Computed values

Task: estimate the HSE06 (partly with r²SCAN force constants) + T-matrix and Boltzmann transport result for V on C's site in 4H-SiC [P63mc] (4H polytype, quasi-cubic (k) C site, neutral, 3 unpaired electrons, V relaxed off the site, like an interstitial beside a vacancy, 1e20 defects/cm³, averaged over directions) (remark: the same calculation in r2SCAN missed its lab check; leaves out scattering by the defect's spin or reorientation; from a small supercell, whose images affect the defect strongly).
Answer: lattice thermal conductivity κ_L at 300 K in the mass-only approximation for defect scattering 269 W m⁻¹ K⁻¹ and κ_L (300 K, defect IFC perturbation only) 220 W m⁻¹ K⁻¹

Q: What does BEEF-vdW on rescaled rev-vdW-DF2 geometries give for a single platinum atom substituted into the iridium lattice 2.2 Å beneath the (111) face (remark: the same calculation in rev-vdW-DF2 missed its lab check on pure metals)?
A: The Pt_Ir defect formation energy with chemical potentials from solid Pt and solid Ir is 0.30 eV and the segregation energy relative to the equivalent site 4.4 Å below the surface (negative if this site is favored) is 0.06 eV.

Q: What does harmonic transition-state theory on RPBE//rev-vdW-DF2 give for the reaction Ti(N(CH3)2)2Cl2* + Al(N(CH3)2)2* → Al(N(CH3)2)2Cl* + Ti(N(CH3)2)2Cl* on Al-terminated Al3Ti(110)?
A: The log10 k_fwd (s⁻¹ per site, unit coverages) at 200 °C is 1.6, the log10 k_fwd (s⁻¹ per site, unit coverages) at 300 °C is 3.6, the log10 k_fwd (s⁻¹ per site, unit coverages) at 400 °C is 5.0 and the common logarithm of the rate constant of the back reaction in s⁻¹ per site, at 300 °C and unit coverages is 0.0.

Q: What does r2SCAN meta-GGA give for O-doped InAs (F-43m, 5.6×10²⁰ cm⁻³, 3.12% of As sites substituted) (periodic array of neutral dopants, at the undoped r2SCAN+rVV10 lattice, no spin-orbit coupling) (remark: not checked against measurements; its carriers are neither clearly free nor bound)?
A: The VBM shift upon doping, with host-core alignment is -0.064 eV, the fraction of spectral weight preserved at the valence band edge is 92 % and the oxygen character of the valence band edge is 1.0 %.

Q: What does LAK on r²SCAN geometries give for an In atom (neighbours O at 2.15, 2.15, 2.16, 2.20, 2.21 and 2.63 Å; nearest metal Ga at 3.13 Å; 4.08 Å from the defect) at an O vacancy holding one H (charge 0; as H on metal; the missing O was bonded to 2 In and 1 Ga; nearest metals Ga at 1.6 Å, In at 2.2 Å, In at 2.7 Å, Ga at 3.1 Å and Ga at 3.4 Å) in amorphous In-Ga oxide (In:Ga = 1:2) (remark: a learned potential made the glass; this form is never the stable one in HSE06)?
A: The spin-up minus spin-down s-electron count in the atomic PAW sphere is 0.003 electrons, the p-orbital spin population in the atom's PAW sphere is -0.001 electrons and the d contribution to the atomic spin moment inside the PAW sphere is 0.000 electrons.

Task: estimate the r²SCAN+rVV10 result for w-GaN:La with La at 16.7% of cation sites (stress-free, one quasi-random Ga40La8N48 cell).
Answer: average volume per cation 25.34 Å^3, c/a ratio 1.609 and average internal parameter u 0.3800

Q: What does HISS give for a regular Al-O bond near the interface of amorphous Al2O3 on amorphous InGaZn4O7 (1.3 Å into the amorphous Al2O3 from interface 2, total charge 0, reaction: Al-O + H2 → Al-H + H-O) (remark: one path at one site in one model; not checked against measurements)?
A: The energy difference between final and initial states, E_f − E_i is 2.02 eV.

Task: estimate the r²SCAN+rVV10 result for a C atom (in CH3; bonded to 3 H, and to Si of the surface) of reacted InMe3 (split into C2H6FIn (with F from the slab, with no bond to the surface) and CH3 (on Si)) on Si(100)-(2×1) with the dangling bond of every dimer atom saturated by one F (coverage 0.85 per nm²) (remark: other products may be lower).
Answer: C-H bond distance 1.09 Å, C(adsorbate)-Si(surface) bond distance 1.88 Å and height h above the top non-H atom of the adsorbate-free slab 0.3 Å

Task: estimate the DFT-LDA result for layered hexagonal (held flat) GaN with B on 16.7% of the cation sites (stress-free, one quasi-random Ga40B8N48 cell) (remark: not checked against measurements).
Answer: a-axis lattice parameter 3.104 Å and c-axis length 5.083 Å

Q: What does r²SCAN+rVV10//rev-vdW-DF2 give for Zn-covered Mo(110) surface (atomic Zn adlayer) (1.12 nm² cell) (remark: not checked against measurements)?
A: The E_ads per adsorbate at 0.9 nm⁻² (average, negative = bound) is -1.90 eV, the E_ads per adsorbate at 14.3 nm⁻² (average, negative = bound) is -2.44 eV and the E_ads per adsorbate at 18.7 nm⁻² (average, negative = bound) is -2.17 eV.

Q: What does r2SCAN meta-GGA give for Sn diffusion via vacancies in Si2 Ti1 [Fddd] (on Si's site, paired with a vacancy of Si, axes a < b < c) (remark: not checked against measurements; activation energies built on it missed their lab check)?
A: The migration energy in the (001) plane is 0.83 eV, the upper bound on the migration barrier for three-dimensional diffusion is 0.98 eV and the energy of the highest solute–vacancy exchange transition state above the lowest-energy solute–vacancy pair is 0.75 eV.

Q: What does RPBE//r²SCAN+rVV10 give for the ligand transfer F* + CCl4 → Cl* + CFCl3, which hands Cl to a top Al atom (originally bonded to 3 O and 3 F) on fluorinated (0001)-oriented alpha-phase Al2O3, fluorine areal density 15.3×10¹⁴ cm⁻² (1.37 nm² cell) (remark: not checked against measurements; a surface atom is also pulled from its site)?
A: The reaction energy from the separated reactants to the adsorbed products, before desorption is 2.01 eV.

Q: What does r²SCAN+rVV10//rev-vdW-DF2 give for the elementary step *WBr5 + *SiH3 → *WBr4 + *SiH3Br on the W(110) surface (remark: this method puts whole depositions too far uphill)?
A: The reaction energy relative to isolated adsorbed species, without coadsorbate interactions is -0.14 eV.

Task: estimate the optB88-vdW//rev-vdW-DF2 result for the reaction H2O* + Cl* → HCl* + OH* on Rh(111) (remark: the same calculation in rev-vdW-DF2 missed its lab check; only an estimate, as no saddle converged; the top lies below the separated reactants or products).
Answer: E_TS − E_IS, with the reactants adsorbed separately as the initial state 1.38 eV

Task: estimate the ωB97M-V//ωB97X-D3(BJ) result for gaseous AlMe(NiPr2) (name: (diisopropylamido)(methyl)aluminium).
Answer: Al 3p weight in the hole orbital created by vertical ionization 38 %, Al 3s weight in the hole orbital created by vertical ionization 32 %, C 2p weight in the hole orbital created by vertical ionization 12 %, H 1s weight in the hole orbital created by vertical ionization 4 %, ionized-orbital character not attributable to occupied free-atom shells (vertical ionization) 6 % and RMS radius of the orbital vacated by vertical ionization 1.9 Å

Task: estimate the HSE06 on r²SCAN geometries result for an In atom (bonded to 5 O and 1 H; to 5 O without the defect; 1.87 Å from the defect) at interstitial H (charge -1; as H on metal; nearest metals Zn at 1.7 Å, In at 1.9 Å, Zn at 2.6 Å, Zn at 2.8 Å and Zn at 3.2 Å) in amorphous In-Zn oxide (In:Zn = 1:3) (remark: such values missed their lab check, which had only other elements; a learned potential made the glass; usually not the lowest form at this charge).
Answer: QCC C_Q for In-115 214 MHz

Task: estimate the RPBE on rescaled r²SCAN geometries result for cleavage along the (100) plane of Si2 W1 [I4/mmm] (C11b structure, cut between atomic planes 1.61 Å apart, with W and Si outermost on both sides) (remark: not checked against measurements).
Answer: work of cleavage into two relaxed (1×1) surfaces 5.10 J/m², unrelaxed work of separation (both surfaces combined) 5.31 J/m² and maximum traction under rigid separation (estimated at the r2SCAN peak-traction opening) 40.1 GPa

Q: What does DFT (PBEsol) give for the Al vacancy on Al-terminated θ-CuAl2(001) (ideal cut, lowest-energy termination) (remark: the same calculation in r2SCAN missed its lab check on pure metals' adatoms)?
A: The migration energy E_m is 0.66 eV and the effective diffusion barrier, formation energy plus migration barrier, stoichiometric crystal at 300 °C is 1.39 eV.

Task: estimate the LAK + Boltzmann transport with a constant mean free path result for 413 MAX phase AlTi4N3 (r2SCAN structure) (remark: the same calculation in r2SCAN missed its lab check).
Answer: n_H(295 K) from the magnitude of the mean Hall coefficient 1.73 ×10²² cm⁻³ and carrier Hall mobility normalised to a mean free path of 1 nm at 295 K 0.717 cm²/(V s)

Q: What does r2SCAN meta-GGA give for an O atom (bonded to 4 In at 2.12 to 2.30 Å) in amorphous InGaZnO4 (defect-free, quenched sample 8) (remark: such values missed their lab check; a learned potential made the glass)?
A: The ¹⁷O quadrupolar coupling constant C_Q is -1.22 MHz and the η (EFG) is 0.48.

Task: estimate the PBE0-D3(BJ)/SMD//B3LYP-D4 result for the aqueous cleavage of the Si-Ge bond of Si(OSiH3)(GeH3)2-GeH3 (a cluster model of SiGe under its native oxide) by OH⁻ (3 further explicit waters, etchant at 1 mol/L, associative path) (remark: this method missed its lab check).
Answer: Gibbs free energy of the reactant complex relative to the separated reactants at 25 °C 35.4 kJ mol⁻¹, Gibbs free energy at 25 °C of adduct intermediate Int1 referenced to the infinitely separated reactants 10.7 kJ mol⁻¹, G_rel(TS2) at 25 °C (Si–Ge bond rupture, isolated reactants = 0) 16.9 kJ mol⁻¹, Gibbs free energy change at 25 °C from the separated reactants to the second intermediate, with the bond broken and a new group bonded to the central atom -3.0 kJ mol⁻¹, Gibbs free energy of TS3 (H transfer) relative to the separated reactants at 25 °C 0.6 kJ mol⁻¹ and Gibbs free energy change from the separated reactants to the product complex at 25 °C -75.6 kJ mol⁻¹

Q: What does RPBE//rev-vdW-DF2 give for the reaction cyclo[C(CHCH)CH(O)CHCHCHCH]* + O* → cyclo[C(CHC)CH(O)CHCHCHCH]* + OH* on Ru(10-11) (remark: not checked against measurements)?
A: The reaction energy relative to isolated adsorbed species, without coadsorbate interactions is 0.17 eV.

Task: estimate the HSE06 on r²SCAN geometries result for an In atom (bonded to 5 O at 2.06 to 2.27 Å) in amorphous InGaO_x (In/Ga = 3/1) (defect-free, quenched sample 2) (remark: such values missed their lab check, which had only other elements; a learned potential made the glass).
Answer: QCC C_Q for In-115 -287 MHz

Task: estimate the rev-vdW-DF2 result for the sublimation 1/2 Rh2(C11H19N2)4(s) → RhC22H38N4(g) (C11H19N2 has SMILES CC(C)(C)c1cc(C(C)(C)C)[n-]n1) (molecular crystal, space group C2/c, 2 formula units per primitive cell) (remark: this method missed its lab check on differences between like compounds; probably too high, as the crystal has no thermal expansion or disorder).
Answer: entropy of sublimation at 298 K and 1 bar 325 J/(mol K)